{"formula": "tetragonal Ti3Cu2Al", "sg": "P4/mmm", "xc": "PBEsol", "resistivity–mean free path product in the basal plane [10⁻¹⁶ Ω m²]": 7.373, "ρ_0 × λ (∥ c) [10⁻¹⁶ Ω m²]": 21.19, "Poisson's ratio (Hill)": 0.319, "aggregate compressional wave velocity V_P [km s⁻¹]": 6.023, "isotropic aggregate V_S [km s⁻¹]": 3.106, "Debye temperature from elastic wave velocities [K]": 425.4}
{"formula": "Mo2Ge", "sg": "I4/mmm", "xc": "PBEsol", "resistivity–mean free path product in the basal plane [10⁻¹⁶ Ω m²]": 9.498, "ρ_0 × λ (∥ c) [10⁻¹⁶ Ω m²]": 9.405}
{"formula": "hexagonal MoAs", "sg": "P-6m2", "case": "uniaxial strain ε = -3% along [0001]", "xc": "PBEsol", "resistivity–mean free path product in the basal plane [10⁻¹⁶ Ω m²]": 13.26, "ρ_0 × λ (∥ c) [10⁻¹⁶ Ω m²]": 9.756, "energy relative to the unstrained structure [meV atom⁻¹]": 14.08, "stress along the uniaxial loading direction (positive for tension) [GPa]": -9.511}
{"formula": "tetragonal Hf2AgIn", "sg": "P4/mmm", "xc": "r2SCAN", "resistivity–mean free path product in the basal plane [10⁻¹⁶ Ω m²]": 10.23, "ρ_0 × λ (∥ c) [10⁻¹⁶ Ω m²]": 18.74}
{"formula": "HfTi2In", "sg": "P4/mmm", "xc": "PBEsol", "resistivity–mean free path product in the basal plane [10⁻¹⁶ Ω m²]": 14.52, "ρ_0 × λ (∥ c) [10⁻¹⁶ Ω m²]": 12.37, "Poisson's ratio (Hill)": 0.268, "aggregate compressional wave velocity V_P [km s⁻¹]": 4.777, "isotropic aggregate V_S [km s⁻¹]": 2.690, "Debye temperature from elastic wave velocities [K]": 336.6}
{"formula": "Hf2ZnN", "sg": "R-3m", "xc": "r2SCAN", "resistivity–mean free path product in the basal plane [10⁻¹⁶ Ω m²]": 14.09, "ρ_0 × λ (∥ c) [10⁻¹⁶ Ω m²]": 22.13}
{"formula": "tetragonal ZrNiSi", "sg": "P4/nmm", "xc": "PBEsol", "resistivity–mean free path product in the basal plane [10⁻¹⁶ Ω m²]": 13.36, "ρ_0 × λ (∥ c) [10⁻¹⁶ Ω m²]": 34.78, "Poisson's ratio (Hill)": 0.263, "aggregate compressional wave velocity V_P [km s⁻¹]": 6.672, "isotropic aggregate V_S [km s⁻¹]": 3.782, "Debye temperature from elastic wave velocities [K]": 509.7}
{"formula": "tetragonal Sc4HfAg", "sg": "P4/mmm", "xc": "PBEsol", "resistivity–mean free path product in the basal plane [10⁻¹⁶ Ω m²]": 10.89, "ρ_0 × λ (∥ c) [10⁻¹⁶ Ω m²]": 18.10, "Poisson's ratio (Hill)": 0.294, "aggregate compressional wave velocity V_P [km s⁻¹]": 4.391, "isotropic aggregate V_S [km s⁻¹]": 2.372, "Debye temperature from elastic wave velocities [K]": 282.1}
{"formula": "tetragonal CaIr2SiGe", "sg": "I4mm", "xc": "PBEsol", "resistivity–mean free path product in the basal plane [10⁻¹⁶ Ω m²]": 20.72, "ρ_0 × λ (∥ c) [10⁻¹⁶ Ω m²]": 13.85, "Poisson's ratio (Hill)": 0.252, "aggregate compressional wave velocity V_P [km s⁻¹]": 5.013, "isotropic aggregate V_S [km s⁻¹]": 2.886, "Debye temperature from elastic wave velocities [K]": 370.9}
{"formula": "hexagonal ordered ZrZnGa0.5Al0.5", "sg": "P-6m2", "xc": "PBEsol", "resistivity–mean free path product in the basal plane [10⁻¹⁶ Ω m²]": 28.85, "ρ_0 × λ (∥ c) [10⁻¹⁶ Ω m²]": 10.12, "Poisson's ratio (Hill)": 0.212, "aggregate compressional wave velocity V_P [km s⁻¹]": 5.910, "isotropic aggregate V_S [km s⁻¹]": 3.572, "Debye temperature from elastic wave velocities [K]": 458.2}
{"formula": "tetragonal SiP", "sg": "I4mm", "xc": "PBEsol", "resistivity–mean free path product in the basal plane [10⁻¹⁶ Ω m²]": 7.387, "ρ_0 × λ (∥ c) [10⁻¹⁶ Ω m²]": 52.36}
{"formula": "tetragonal TaAg", "sg": "P4/mmm", "xc": "r2SCAN", "resistivity–mean free path product in the basal plane [10⁻¹⁶ Ω m²]": 5.440, "ρ_0 × λ (∥ c) [10⁻¹⁶ Ω m²]": 13.13}
{"formula": "hexagonal ordered Ba0.5Sr0.5", "sg": "P-6m2", "xc": "GAM", "resistivity–mean free path product in the basal plane [10⁻¹⁶ Ω m²]": 47.25, "ρ_0 × λ (∥ c) [10⁻¹⁶ Ω m²]": 24.52}
{"formula": "rhombohedral NbAs", "sg": "R3m", "case": "keeping the ZrAs lattice", "xc": "r2SCAN", "resistivity–mean free path product in the basal plane [10⁻¹⁶ Ω m²]": 11.84, "ρ_0 × λ (∥ c) [10⁻¹⁶ Ω m²]": 10.53}
{"formula": "trigonal Hf2S", "sg": "P-3m1", "xc": "r2SCAN", "resistivity–mean free path product in the basal plane [10⁻¹⁶ Ω m²]": 31.64, "ρ_0 × λ (∥ c) [10⁻¹⁶ Ω m²]": 19.50}
{"formula": "tetragonal Mo2CuRh", "sg": "P4/mmm", "xc": "r2SCAN", "resistivity–mean free path product in the basal plane [10⁻¹⁶ Ω m²]": 6.854, "ρ_0 × λ (∥ c) [10⁻¹⁶ Ω m²]": 5.820}
{"formula": "rhombohedral V2CuC", "sg": "R-3m", "case": "keeping the V2RhC lattice", "xc": "PBEsol", "resistivity–mean free path product in the basal plane [10⁻¹⁶ Ω m²]": 9.453, "ρ_0 × λ (∥ c) [10⁻¹⁶ Ω m²]": 11.38}
{"formula": "cubic Pd", "sg": "Fm-3m", "case": "uniaxial strain ε = -1.6% along [111]", "xc": "r2SCAN", "resistivity–mean free path product in the basal plane [10⁻¹⁶ Ω m²]": 4.686, "ρ_0 × λ (∥ c) [10⁻¹⁶ Ω m²]": 3.877, "energy relative to the unstrained structure [meV atom⁻¹]": 1.882, "stress along the uniaxial loading direction (positive for tension) [GPa]": -2.784}
{"formula": "rhombohedral LuZrN2", "sg": "R-3m", "xc": "r2SCAN", "resistivity–mean free path product in the basal plane [10⁻¹⁶ Ω m²]": 11.17, "ρ_0 × λ (∥ c) [10⁻¹⁶ Ω m²]": 11.20}
{"formula": "gamma-TiAl", "sg": "P4/mmm", "xc": "PBEsol", "resistivity–mean free path product in the basal plane [10⁻¹⁶ Ω m²]": 8.037, "ρ_0 × λ (∥ c) [10⁻¹⁶ Ω m²]": 10.11}
{"formula": "tetragonal ordered Hf0.5Ti0.5Mo", "sg": "P4/mmm", "xc": "PBEsol", "resistivity–mean free path product in the basal plane [10⁻¹⁶ Ω m²]": 4.254, "ρ_0 × λ (∥ c) [10⁻¹⁶ Ω m²]": 4.679}
{"formula": "hexagonal HfCuIn", "sg": "P63/mmc", "xc": "PBEsol", "resistivity–mean free path product in the basal plane [10⁻¹⁶ Ω m²]": 18.87, "ρ_0 × λ (∥ c) [10⁻¹⁶ Ω m²]": 4.986, "Poisson's ratio (Hill)": 0.306, "aggregate compressional wave velocity V_P [km s⁻¹]": 4.178, "isotropic aggregate V_S [km s⁻¹]": 2.208, "Debye temperature from elastic wave velocities [K]": 281.9}
{"formula": "tetragonal Ti2Mo", "sg": "I4/mmm", "xc": "r2SCAN", "resistivity–mean free path product in the basal plane [10⁻¹⁶ Ω m²]": 5.647, "ρ_0 × λ (∥ c) [10⁻¹⁶ Ω m²]": 9.697}
{"formula": "rhombohedral Nb", "sg": "R-3m", "xc": "r2SCAN", "resistivity–mean free path product in the basal plane [10⁻¹⁶ Ω m²]": 4.032, "ρ_0 × λ (∥ c) [10⁻¹⁶ Ω m²]": 3.786}
{"formula": "tetragonal CaSc2Au3", "sg": "P4/mmm", "xc": "PBEsol", "resistivity–mean free path product in the basal plane [10⁻¹⁶ Ω m²]": 9.987, "ρ_0 × λ (∥ c) [10⁻¹⁶ Ω m²]": 21.28, "Poisson's ratio (Hill)": 0.341, "aggregate compressional wave velocity V_P [km s⁻¹]": 3.651, "isotropic aggregate V_S [km s⁻¹]": 1.795, "Debye temperature from elastic wave velocities [K]": 220.4}
{"formula": "tetragonal AgCuAl2", "sg": "I-4m2", "case": "keeping the AgCuZn2 lattice", "xc": "r2SCAN", "resistivity–mean free path product in the basal plane [10⁻¹⁶ Ω m²]": 8.132, "ρ_0 × λ (∥ c) [10⁻¹⁶ Ω m²]": 10.38}
{"formula": "HfTaAl2", "sg": "P4/mmm", "xc": "PBEsol", "resistivity–mean free path product in the basal plane [10⁻¹⁶ Ω m²]": 9.166, "ρ_0 × λ (∥ c) [10⁻¹⁶ Ω m²]": 9.033, "Poisson's ratio (Hill)": 0.285}
{"formula": "D022 MoNi3", "xc": "r2SCAN", "resistivity–mean free path product in the basal plane [10⁻¹⁶ Ω m²]": 6.557, "ρ_0 × λ (∥ c) [10⁻¹⁶ Ω m²]": 26.02}
{"formula": "L11 PtCu", "sg": "R-3m", "xc": "PBEsol", "resistivity–mean free path product in the basal plane [10⁻¹⁶ Ω m²]": 6.712, "ρ_0 × λ (∥ c) [10⁻¹⁶ Ω m²]": 14.78}
{"formula": "ZrAgSn", "sg": "I4mm", "xc": "r2SCAN+D3(BJ)-ATM", "resistivity–mean free path product in the basal plane [10⁻¹⁶ Ω m²]": 10.75, "ρ_0 × λ (∥ c) [10⁻¹⁶ Ω m²]": 21.47}
{"formula": "tetragonal CaYSe2", "sg": "P4/mmm", "xc": "r2SCAN", "resistivity–mean free path product in the basal plane [10⁻¹⁶ Ω m²]": 18.04, "ρ_0 × λ (∥ c) [10⁻¹⁶ Ω m²]": 20.37}
{"formula": "rhombohedral MgB", "sg": "R-3m", "xc": "PBEsol", "resistivity–mean free path product in the basal plane [10⁻¹⁶ Ω m²]": 11.18, "ρ_0 × λ (∥ c) [10⁻¹⁶ Ω m²]": 19.82}